First-principles data

HfMo3N2 [P4mm] | DFT (PBEsol) | formation energy: -0.78 eV/atom